DFT results

formula & symmetry & case & theory & remark & result & lab value \\
\hline
Mn2Fe5 & R-3m & +4.5% uniaxial strain along [0001], other dimensions held & PBE & doubtful & mean density of states in a window of roughly ±0.2 eV centred on E$_{F}$ 1.873 states/eV per atom; energy relative to the unstrained structure 34.02 meV atom⁻¹; uniaxial tensile stress (negative in compression) 21.79 GPa & - \\
rhombohedral Ti$_{3}$V$_{2}$N$_{5}$ & R$\bar{3}$m, rhombohedral & under 15 GPa pressure & PBEsol & doubtful & mean density of states in a window of roughly ±0.2 eV centred on E$_{F}$ 0.465 states/eV per atom & - \\
rhombohedral Li$_{2}$RhPtGa$_{4}$ & R$\bar{3}$m, rhombohedral & -1% biaxial strain parallel to (0001) & r2SCAN & - & mean density of states in a window of roughly ±0.2 eV centred on E$_{F}$ 0.314 states/eV per atom; energy relative to the unstrained structure 2.021 meV atom⁻¹; average in-plane normal stress (+ tensile, − compressive) -2.450 GPa & - \\
hexagonal LiNbF$_{3}$ & P6$_{3}$/mmc, hexagonal & - & PBE & - & mean density of states in a window of roughly ±0.2 eV centred on E$_{F}$ 1.539 states/eV per atom; VRH shear modulus G 5.85 GPa; isotropic Young's modulus in the Voigt–Reuss–Hill (VRH) scheme 16.82 GPa; C$_{11}$ 51.74 GPa; C$_{12}$ 36.57 GPa; C$_{13}$ 34.71 GPa & - \\
tungsten & - & - & LDA & - & mean density of states in a window of roughly ±0.2 eV centred on E$_{F}$ 0.475 states/eV per atom; mean magnitude of the group velocity on the Fermi surface 7.898 10⁵ m/s & - \\
V3Si & Fm-3m & - & PBE & - & mean density of states in a window of roughly ±0.2 eV centred on E$_{F}$ 1.269 states/eV per atom; mean magnitude of the group velocity on the Fermi surface 2.007 10⁵ m/s & - \\
TiIr2PtSi4 & Pm & -1% uniaxial strain along [010] & SCAN & - & mean density of states in a window of roughly ±0.2 eV centred on E$_{F}$ 0.451 states/eV per atom & - \\
monoclinic Co$_{5}$PdNi & Cm, monoclinic & - & BLYP & - & mean density of states in a window of roughly ±0.2 eV centred on E$_{F}$ 1.115 states/eV per atom; spin polarisation of the electronic states near the Fermi level -74.24 %; maximum site-projected spin moment 1.730 μ_B & - \\
tetragonal Mn$_{3}$Co$_{3}$Pt$_{2}$ & P4mm, tetragonal & +1.2% axial strain in the [110] direction & PBE & not the ground state & mean density of states in a window of roughly ±0.2 eV centred on E$_{F}$ 0.964 states/eV per atom; spin polarisation of the electronic states near the Fermi level -36.97 %; maximum site-projected spin moment 3.488 μ_B; energy relative to the unstrained structure 1.220 meV atom⁻¹; uniaxial tensile stress (negative in compression) 1.887 GPa & - \\
rhombohedral ZrMoN$_{2}$ & R$\bar{3}$m, rhombohedral & +3% axial strain in the [1$\bar{1}$00] direction & PBE & - & mean density of states in a window of roughly ±0.2 eV centred on E$_{F}$ 0.594 states/eV per atom; mean magnitude of the group velocity on the Fermi surface 4.072 10⁵ m/s; energy relative to the unstrained structure 6.874 meV atom⁻¹; uniaxial tensile stress (negative in compression) 5.800 GPa & - \\
hexagonal TiNbCo$_{6}$ & P$\bar{6}$m2, hexagonal & - & AM05 & - & mean density of states in a window of roughly ±0.2 eV centred on E$_{F}$ 1.265 states/eV per atom; maximum site-projected spin moment 0.001 μ_B & - \\
MgCu2-type lanthanum dialuminide & - & - & LDA & - & mean density of states in a window of roughly ±0.2 eV centred on E$_{F}$ 0.638 states/eV per atom; VRH shear modulus G 49.28 GPa; isotropic Young's modulus in the Voigt–Reuss–Hill (VRH) scheme 120.6 GPa; C$_{11}$ 149.6 GPa; C$_{12}$ 34.20 GPa; C$_{44}$ 44.36 GPa & C11 = 144 GPa \\
rhombohedral Ga$_{3}$B$_{2}$P$_{3}$Sb$_{2}$ & R3m, rhombohedral & under 8 GPa pressure & LDA & doubtful: the k-mesh, or the interpolation on it, may be too coarse & mean density of states in a window of roughly ±0.2 eV centred on E$_{F}$ 0.125 states/eV per atom & - \\
trigonal Ti$_{2}$SnCN$_{2}$ & P3m1, trigonal & - & r2SCAN & - & mean density of states in a window of roughly ±0.2 eV centred on E$_{F}$ 0.241 states/eV per atom & - \\
monoclinic TaGeSi & Cm, monoclinic & - & PW91 & - & mean density of states in a window of roughly ±0.2 eV centred on E$_{F}$ 0.263 states/eV per atom & - \\
trigonal NiZnSn$_{2}$ & P$\bar{3}$m1, trigonal & under 5 GPa pressure & r2SCAN & - & mean density of states in a window of roughly ±0.2 eV centred on E$_{F}$ 0.350 states/eV per atom; mean magnitude of the group velocity on the Fermi surface 9.568 10⁵ m/s & - \\